| crystal | space group | case | theory | result |
|---|---|---|---|---|
| 1T-Ta2CS2 | P-3m1, no. 164 | - | PBE | magnetic moment per atom 0.0 μB per atom |
| monoclinic BiSc3Te3 | P21/m, no. 11 | - | HSE06 | computed smallest direct band-gap energy E_g,dir 0.17 eV |
| trigonal LiCdVF6 | P-31c, no. 163 | element: Li | r²SCAN+U | average Li binding energy 4.17 eV atom⁻¹; average open-circuit voltage (OCV) for full lithium removal 4.17 V; (V_filled − V_empty)/V_empty for Li insertion 0.4 %; ΔE vs. competing phases (all Li extracted) -17 meV per atom; average voltage for complete lithium deintercalation 4.17 V |
| orthorhombic CaW2O7 | Cmc21, no. 36 | - | r2SCAN | mean atomic volume 13 Å^3/atom |
| cubic Fr2TlAlF6 | Fm-3m, no. 225 | - | r2SCAN | enthalpy of formation -3.2 eV atom⁻¹ |
| hexagonal CsFe2O3F | P6322, no. 182 | - | PBE | calculated density 3.74 g/cm3; decomposition energy (negative if stable) 0 meV per atom; crystal binding energy relative to isolated atoms 4.67 eV atom⁻¹ |
| orthorhombic Mn2Cu2BeP2 | Cmcm, no. 63 | - | r²SCAN+rVV10 | magnetic moment per atom 0.0 μB per atom |
| rhombohedral SrPbO2 | R-3m, no. 166 | - | HSE06 | enthalpy of formation -1.8 eV atom⁻¹ |